{"compound": "Nb6IrRh", "space_group": "Pm-3", "method": "r2SCAN", "density of states within about 0.4 eV of the Fermi level [states/eV per atom]": 0.746, "shear modulus (Hill average) [GPa]": 102.8, "Young's modulus (Hill average) [GPa]": 267.7, "highest zone-centre vibration of the computed cell [cm⁻¹]": 302.9, "energy of mixing from Nb3Rh and Nb3Ir in the Pm-3n structure [meV/atom]": 0.450, "Poisson's ratio (Hill average)": 0.302}
{"compound": "CoAl2", "space_group": "Fm-3m", "method": "r2SCAN+rVV10", "density of states within about 0.4 eV of the Fermi level [states/eV per atom]": 0.577}
{"compound": "Sr4Cd4SiGe3", "space_group": "I4mm", "method": "PBEsol", "density of states within about 0.4 eV of the Fermi level [states/eV per atom]": 0.263, "shear modulus (Hill average) [GPa]": 29.68, "Young's modulus (Hill average) [GPa]": 73.56, "elastic constant C11 [GPa]": 85.38, "elastic constant C12 [GPa]": 25.85, "elastic constant C13 [GPa]": 30.31}
{"compound": "Ni2SnGe3", "space_group": "Pn-3m", "method": "PBEsol", "remark": "doubtful", "density of states within about 0.4 eV of the Fermi level [states/eV per atom]": 0.368}
{"compound": "Sr2Au", "space_group": "P-3m1", "method": "PBEsol", "density of states within about 0.4 eV of the Fermi level [states/eV per atom]": 0.742, "highest zone-centre vibration of the computed cell [cm⁻¹]": 114.2}
{"compound": "CdMgSn", "space_group": "P4/nmm", "method": "r2SCAN+rVV10", "density of states within about 0.4 eV of the Fermi level [states/eV per atom]": 0.354, "highest zone-centre vibration of the computed cell [cm⁻¹]": 248.4}
{"compound": "ZrSc", "space_group": "Pbcm", "system": "2 + 2 superlattice", "method": "HISS", "density of states within about 0.4 eV of the Fermi level [states/eV per atom]": 0.875}
{"compound": "HfTa2V3C6", "space_group": "P4/mmm", "method": "optPBE-vdW", "density of states within about 0.4 eV of the Fermi level [states/eV per atom]": 0.530}
{"compound": "V3Pd2", "space_group": "I4/mmm", "method": "r2SCAN", "density of states within about 0.4 eV of the Fermi level [states/eV per atom]": 0.852}
{"compound": "Pd9InSb2", "space_group": "P-3m1", "system": "+6.75% shear strain between [0001] and [1-100]", "method": "r2SCAN", "density of states within about 0.4 eV of the Fermi level [states/eV per atom]": 0.362, "energy relative to the unstrained cell [meV/atom]": 10.36, "shear stress [GPa]": 2.829}
{"compound": "NbW3Si8", "space_group": "Pmmm", "method": "HSE12s", "density of states within about 0.4 eV of the Fermi level [states/eV per atom]": 0.181}
{"compound": "Cu3Se2", "space_group": "R32", "method": "r2SCAN+SOC", "density of states within about 0.4 eV of the Fermi level [states/eV per atom]": 0.665}
{"compound": "HfTi5N6", "space_group": "P-6m2", "method": "r2SCAN-L", "density of states within about 0.4 eV of the Fermi level [states/eV per atom]": 0.385}
{"compound": "Ge2Si3C2", "space_group": "R3m", "method": "HSE06", "density of states within about 0.4 eV of the Fermi level [states/eV per atom]": 0.096}
{"compound": "RhPt2Zn", "space_group": "C2/m", "method": "r2SCAN", "density of states within about 0.4 eV of the Fermi level [states/eV per atom]": 0.698}
{"compound": "Zr6ScGa2P3", "space_group": "C2/m", "method": "BEEF-vdW", "density of states within about 0.4 eV of the Fermi level [states/eV per atom]": 0.816}
{"compound": "V3Zn6Al2Ga", "space_group": "C2/m", "system": "-2.25% biaxial strain in the (001) plane, other dimensions held", "method": "HSE06", "density of states within about 0.4 eV of the Fermi level [states/eV per atom]": 0.224, "energy relative to the unstrained cell [meV/atom]": 14.72, "mean in-plane stress, positive in tension [GPa]": -8.067}
{"compound": "TaNbN2", "space_group": "Fmmm", "method": "HSE06", "density of states within about 0.4 eV of the Fermi level [states/eV per atom]": 0.423}
{"compound": "Mn8B3C", "space_group": "P422", "method": "LDA", "density of states within about 0.4 eV of the Fermi level [states/eV per atom]": 1.065}
{"compound": "Mn2FeNi", "space_group": "Pmm2", "method": "HSE06", "density of states within about 0.4 eV of the Fermi level [states/eV per atom]": 0.622, "highest zone-centre vibration of the computed cell [cm⁻¹]": 359.5, "energy of mixing from MnFe and MnNi in the Pmmn structure [meV/atom]": -14.90}
{"compound": "A15 V3Ge", "method": "LDA", "density of states within about 0.4 eV of the Fermi level [states/eV per atom]": 1.307}
{"compound": "HfTa3Nb2C6", "space_group": "P3m1", "method": "AM05", "density of states within about 0.4 eV of the Fermi level [states/eV per atom]": 0.306}
{"compound": "Ti3NbC2", "space_group": "R-3m", "method": "r2SCAN", "density of states within about 0.4 eV of the Fermi level [states/eV per atom]": 0.670}
{"compound": "Ge5C", "space_group": "P21", "system": "+4.5% uniaxial strain along [010]", "method": "MS-B86bl", "density of states within about 0.4 eV of the Fermi level [states/eV per atom]": 0.200}